Computed values

Calculations on La₃MnInS₇ (space group P6₃, No. 173) with DFT (r2SCAN) (remark: not the ground state) yield a CBM effective mass of 1.76 m0.
With DFT-LDA, we obtain for La₂Pd (space group R3̄m, No. 166) an average DOS within approximately ±0.4 eV of the Fermi level of 1.213 states/eV per atom.
Calculations on C15 NbCo2 (space group Fd-3m) with OFR2 yield an average DOS within approximately ±0.4 eV of the Fermi level of 1.492 states/eV per atom.
With hybrid DFT (HSE06), we obtain for the IrSbTe (001) surface (space group P2₁3, No. 198) (6.4 Å film) an E_vac − E_VBM of 5.10 eV.
With optB88-vdW, we obtain for Sr substituting for Y in YMnNi4 (space group F-43m) (1 in 4) an average DOS within approximately ±0.4 eV of the Fermi level of 0.875 states/eV per atom, a spin polarization near E_F of -34.96 %, a net magnetic moment of the simulation cell (spin only) of 22.09 μB and a max. atomic spin moment m_s of 4.032 μB.
With SG4, we obtain for the (100) surface of SrAuP (space group I41md) (4.3 Å film) a conduction band minimum below the vacuum level of 1.56 eV.
Calculations on the PbSn₂Te₃ (010) surface (space group Immm, No. 71) (6.3 Å film) with DFT (PBEsol) yield an E_vac − E_VBM of 4.07 eV.
Calculations on a neutral O interstitial in BaZnO2 (space group Cmcm) (32-atom cell) with DFT (r2SCAN) yield a displacement d_max of the most displaced host atom of 0.711 angstrom.
Calculations on a neutral Ba self-interstitial in cubic barium stannate (space group Pm3̄m, No. 221) (40-atom cell) with AM05 yield a theoretical largest eigenvalue gap in the neighborhood of the Fermi level of 0.561 eV and a theoretical occupied-unoccupied gap of 0.000 eV. When undoped BaSnO3 (perovskite, Pm-3m) is measured, the band gap is 3.1 eV.
With DFT (PBEsol), we obtain for Ba2MgTeO6 (space group Fm-3m) a theoretical largest eigenvalue gap in the neighborhood of the Fermi level of 2.135 eV and a theoretical occupied-unoccupied gap of 2.135 eV.
With DFT (PBEsol), we obtain for IrCo₂Ni (space group P4/mmm, No. 123) an average DOS within approximately ±0.4 eV of the Fermi level of 1.339 states/eV per atom, a spin polarization near E_F of -16.85 % and a max. atomic spin moment m_s of 1.569 μB.
Calculations on the InGa₃Al₂As₆ (100) surface (space group C2, No. 5) (6.1 Å film) with hybrid DFT (HSE06) yield a conduction band minimum below the vacuum level of 4.67 eV.
Calculations on a neutral Al vacancy (site 1 of 2) in InAl3N4 (space group Amm2) (32-atom cell, from the pure elements) with PET-OMat-S+D3(BJ) (machine-learned potential) yield an energy of formation of 9.20 eV.
With DD-r2SCANH, we obtain for a Hf-on-Nb substitution in ZrNb₃O₆ (space group R3̄, No. 148) (1 in 12) a theoretical largest eigenvalue gap in the neighborhood of the Fermi level of 1.516 eV, a theoretical occupied-unoccupied gap of 1.516 eV, a net magnetic moment of the simulation cell (spin only) of 1 μB and a max. atomic spin moment m_s of 0.141 μB.
Calculations on Hf6MnZn5 (space group Immm) with HISS yield a theoretical bandgap energy of 0.00 eV.
Calculations on ScMo₂In₄ (space group I4/mmm, No. 139) with DFT (PBEsol) yield a c33 of 232.7 GPa, a c44 of 51.24 GPa, a maximum zone-centre vibrational frequency of the computational cell of 220.8 1/cm and a VRH Poisson's ratio of 0.325.
Calculations on a Mn-on-Ni substitution (next to 4 In and 8 Ni) in Ni₆InSb (space group P4/mmm, No. 123) (1 in 24) with DFT (r2SCAN) yield a unit-cell parameter a of 3.717 angstrom, a length of lattice vector c of 7.347 angstrom, an avg. dopant–NN distance (12 neighbors) of 2.654 angstrom and a relative change in volume per atom of 1.096 %.
With DFT (r2SCAN), we obtain for the (001) facet of NaReO₄ (sodium perrhenate) (space group I4₁/a, No. 88) (5.8 Å film) an E_vac − E_VBM of 8.38 eV.
With hybrid DFT (HSE06), we obtain for a neutral Mg vacancy in MgScNi₄ (space group F4̄3m, No. 216) (24-atom cell, from the pure elements) (remark: doubtful: it includes the strain energy of another functional's geometry) an energy of formation of 1.97 eV.
With DFT (PBEsol), we obtain for the (10-10) surface of WPt5 (space group R32) (4.2 Å film) a mean nearest-neighbor separation of 2.492 angstrom, a slab thickness d between the centres of the outermost atoms of 3.055 angstrom and a shortest interatomic contact of 2.397 angstrom.
Calculations on the (110) surface of cubic Cs2NaAlF6 (space group Fm-3m) (9.1 Å film) with hybrid DFT (HSE06) yield a conduction band minimum below the vacuum level of 1.48 eV.
With SevenNet-0 (machine-learned potential), we obtain for the V₄AuC₂S (112̄0) surface (space group P6̄m2, No. 187) (7.5 Å film) an E_surf of 1.91 J/m².
Calculations on a neutral Na vacancy in NaSr3TaO6 (space group R-3c) (44-atom cell) with hybrid DFT (HSE06) yield a theoretical largest eigenvalue gap in the neighborhood of the Fermi level of 5.199 eV, a theoretical occupied-unoccupied gap of 0.000 eV, a net magnetic moment of the simulation cell (spin only) of 1 μB and a max. atomic spin moment m_s of 0.157 μB.
Calculations on the orthorhombic perovskite NaOsO₃ (100) surface (5.4 Å film) with r2SCAN+rVV10 yield a WF of 4.80 eV.
Calculations on a (0001) surface slab of Co (cobalt) (about 15 Å thick, with Fe for the outermost Co) with DFT (PBEsol) yield a net spin moment of 1.77 μB per atom.
Calculations on the AuSn (010) surface (space group Pnma, No. 62) (10.7 Å film) with DFT (PBEsol) yield an E_surf of 0.73 J/m².
Calculations on the (110) surface of BaCaZn (space group P4/mmm) (8.2 Å film) with DFT (r2SCAN) yield a mean nearest-neighbor separation of 3.229 angstrom, a slab thickness d between the centres of the outermost atoms of 6.020 angstrom and a shortest interatomic contact of 3.076 angstrom.
Calculations on the (110) surface of Ba4P2O (space group Cmce) (9.7 Å film) with vdW-DF-C09 (remark: doubtful: it includes the strain energy of another functional's geometry) yield an E_surf of 0.85 J/m².
Calculations on Y₂Au₂Bi (space group P4/mbm, No. 127) with DFT (r2SCAN) yield a unit-cell parameter a of 7.907 angstrom, a length of lattice vector c of 3.916 angstrom, a mass per unit volume of 10.59 g/cc, a mean nearest-neighbor separation of 2.957 angstrom and a shortest interatomic contact of 2.808 angstrom.
With PET-MAD-S 1.6 (machine-learned potential), we obtain for Cs₂MgPbAs₂ (space group P4̄m2, No. 115) a V/N of 34.7 A^3/atom.
With hybrid DFT (HSE06), we obtain for Zr6PdIn (space group Pm-3) an average DOS within approximately ±0.4 eV of the Fermi level of 0.803 states/eV per atom.
With DFT-LDA, we obtain for a sheet of MoReS4 (space group C2/m) (1 layer) a WF of 5.99 eV.